First-principles data

| formula | space group | case | method | remark | ΔE$_{overall}$ per atom removed [eV] |
|---|---|---|---|---|---|
| bulk solid NiCl$_{2}$ | R-3m | etch reaction NiCl2(s) + H(Me2amd)(g) → NiCl(Me2amd)(g) + HCl(g) (Me2amd = N,N'-dimethylacetamidinate) | RPBE//r2SCAN+rVV10 | only r2SCAN+rVV10 has a lab check's verdict | 1.12 |
| NiF2(110) | - | reaction Ni* + 2 F* + Al(CH3)3(g) → Ni vacancy + NiF(CH3)(g) + AlF(CH3)2(g) at a top Ni atom (originally bonded to 5 F), 1.20 nm² cell | HSE06-D3(BJ)//r2SCAN+rVV10 | r2SCAN+rVV10 missed its lab check on which materials etch | 4.33 |
| HfF$_{4}$(100) carrying one additional HfF$_{4}$ formula unit | - | reaction Hf* + 4 F* + Hhfac(g) → HfF3(hfac)(g) + HF(g) at the added Hf atom (originally bonded to 6 F), 1.52 nm² supercell | HSE06-D3(BJ)//r2SCAN+rVV10 | r2SCAN+rVV10 missed its lab check on which materials etch | 1.58 |
| five-coordinate site of ScF$_{3}$(100) | - | reaction Sc* + 3 F* + 2 pyridine(g) → Sc vacancy + ScF3(py)2(g) (py = pyridine) at a top Sc atom (originally bonded to 5 F), 1.62 nm² supercell | rev-vdW-DF2//r2SCAN+rVV10 | not checked against measurements; the vacancy's form may be peculiar to r2SCAN+rVV10 | 2.54 |
| (01-12) facet of InF$_{3}$ | - | reaction In* + 3 F* + 3 C2H6(g) → In vacancy + In(C2H5)3(g) + 3 HF(g) at a top In atom (originally bonded to 6 F), 1.17 nm² supercell | RPBE//r2SCAN+rVV10 | r2SCAN+rVV10 missed its lab check on which materials etch | 6.28 |
| fluorinated wurtzite ZnO(10-10) with 11.9 F/nm² | - | reaction Zn* + 2 F* + 2 CO(g) → Zn vacancy + ZnF2(CO)2(g) at a top Zn atom (originally bonded to 4 F and 1 O), 1.34 nm² supercell | HSE06-D3(BJ)//r2SCAN+rVV10 | not checked against measurements; the surface is metastable, as it has a lower form | 2.16 |
| bulk solid AlF$_{3}$ | R-3c | etch reaction AlF3(s) + 3 CH4(g) → Al(CH3)3(g) + 3 HF(g) | HSE06-D3(BJ)//r2SCAN+rVV10 | only r2SCAN+rVV10 has a lab check's verdict | 8.71 |
| bulk solid TiO$_{2}$ | P42/mnm | etch reaction TiO2(s) + 4 CH3COOH(g) → Ti(CH3COO)4(g) + 2 H2O(g) | ωB97M-V//r2SCAN+rVV10 | only r2SCAN+rVV10 has a lab check's verdict | 0.58 |